First-principles data

Compound; Symmetry; Case; Method; Remark; Decohesion stress at 1.05 Å opening without atomic relaxation [GPa]; Decohesion stress at 1.4 Å opening without atomic relaxation [GPa]; Decohesion stress at 1.9 Å opening without atomic relaxation [GPa]; Decohesion stress at 2.6 Å opening without atomic relaxation [GPa]; Decohesion stress at 3.6 Å opening without atomic relaxation [GPa]
cubic BaSnO3; Pm-3m; mode I cleavage on (110), cubic perovskite, one atomic plane's atoms partitioned between the two cleaved sides, outermost O on each side; r2SCAN; this cut was chosen for its relaxed work, and a flat one may break fewer bonds; 19.8; 14.3; 8.11; 3.43; 1.02